Simulation summary

When RuGe2 [No. 58] (on the lattice of PtGe2) is calculated with HSE06, the lowest q = 0 optical phonon frequency ν_opt (minus sign if imaginary) is 57.98 cm^-1.

We ran PBEsol on LaTiPt2Ge2 [P-3m1] and found that its second-order elastic constant C33 is 170.6 GPa, its second-order elastic constant C44 is 44.75 GPa, its unscreened plasma energy averaged over polarisation directions is 3.406 eV, its ωp (basal plane) is 3.241 eV, its free-carrier plasma energy in the c direction is 3.715 eV and its orientation-averaged ρλ product is 19.13 10⁻¹⁶ Ω m².